Simulation summary

CuAgIn2S4 (space group P-4m2), superlattice with a 1 + 1 repeat / MACE-MPA-0+D3(BJ) (machine-learned potential) / shear modulus (Hill average) 17.48 GPa / Young's modulus (Hill average) 48.07 GPa / elastic constant C11 100.6 GPa / elastic constant C12 34.93 GPa / elastic constant C13 56.59 GPa / elastic constant C33 79.30 GPa
Mg2ZnCdTe4 (space group P-4m2), superlattice with a 1 + 1 repeat / PET-MAD-S 1.6+D3(BJ) (machine-learned potential) / shear modulus (Hill average) 15.26 GPa / Young's modulus (Hill average) 40.64 GPa / elastic constant C11 65.63 GPa / elastic constant C12 20.48 GPa / elastic constant C13 33.94 GPa / elastic constant C33 54.87 GPa
Hf2S2TeSe (space group P3m1), superlattice with a 1 + 1 repeat / PBE+D3(BJ) / shear modulus (Hill average) 24.76 GPa / Young's modulus (Hill average) 60.10 GPa / elastic constant C11 108.8 GPa / elastic constant C12 20.34 GPa / elastic constant C13 10.01 GPa / elastic constant C33 46.13 GPa
Mn3Cu3Sn2 (space group P-6m2), 1 + 1 superlattice / MACE-MPA-0 (machine-learned potential) / shear modulus (Hill average) 37.00 GPa / Young's modulus (Hill average) 94.96 GPa / highest zone-centre vibration of the computed cell 178.2 cm⁻¹
TaVNb2As2P2 (space group Pmm2), 1 + 1 superlattice / PET-OMAD-S (machine-learned potential) / shear modulus (Hill average) 93.73 GPa / Young's modulus (Hill average) 237.9 GPa
Li4In2SbAs (space group P4/mmm), superlattice with a 1 + 1 repeat / PET-OMAD-S (machine-learned potential) (remark: doubtful: it relaxed to a cell whose proportions differ from the given one's by over 8%) / shear modulus (Hill average) 16.32 GPa / Young's modulus (Hill average) 42.93 GPa / elastic constant C11 68.75 GPa / elastic constant C12 21.93 GPa / elastic constant C13 29.35 GPa / elastic constant C33 50.72 GPa
Ge2S3Se (space group P3m1) / PET-MAD-S 1.6+D3(BJ) (machine-learned potential) / shear modulus (Hill average) 21.64 GPa / Young's modulus (Hill average) 55.22 GPa / elastic constant C11 137.0 GPa / elastic constant C12 55.56 GPa / elastic constant C13 10.96 GPa / elastic constant C33 36.37 GPa
TaAsP (space group P2/c), superlattice with a 2 + 2 repeat / PET-OMAD-S (machine-learned potential) / shear modulus (Hill average) 91.26 GPa / Young's modulus (Hill average) 227.1 GPa
Ti2AlSb (space group Pmmm) / PET-OMat-S (machine-learned potential) / shear modulus (Hill average) 37.25 GPa / Young's modulus (Hill average) 99.78 GPa / highest zone-centre vibration of the computed cell 297.0 cm⁻¹ / Poisson's ratio (Hill average) 0.340 / longitudinal speed of sound in a polycrystal 5.191 km/s / transverse speed of sound in a polycrystal 2.559 km/s
Co2NiPtSi4 (space group Pmm2), superlattice with a 1 + 1 repeat / PET-OMat-S (machine-learned potential) / shear modulus (Hill average) 60.75 GPa / Young's modulus (Hill average) 164.4 GPa / Poisson's ratio (Hill average) 0.354 / longitudinal speed of sound in a polycrystal 5.726 km/s / transverse speed of sound in a polycrystal 2.725 km/s / elastic Debye temperature 395.6 K
Ga4P2SbAs (space group Cm), superlattice with a 1 + 1 repeat / PET-OMAD-S (machine-learned potential) / shear modulus (Hill average) 37.23 GPa / Young's modulus (Hill average) 93.89 GPa / highest zone-centre vibration of the computed cell 342.5 cm⁻¹
ScGaAl2O6 (space group Cm), 1 + 1 superlattice / MACE-MPA-0 (machine-learned potential) / shear modulus (Hill average) 75.57 GPa / Young's modulus (Hill average) 196.3 GPa / highest zone-centre vibration of the computed cell 724.8 cm⁻¹